Compound  System  Functional  Remark  +1/0 CTL relative to the InP VBM [eV]  0/-3 CTL relative to the InP VBM [eV]
an In vacancy near the interface of Al2O3 on In-terminated InP(001)  3.5 Å into the InP from interface 1, the upper cation-terminated (001) face of InP against Al2O3, at a site bonded to 4 P  TASK  one site in one model; the defect moves or rebonds away from this site; the same calculation in HSE06 missed its lab check  1.57  1.17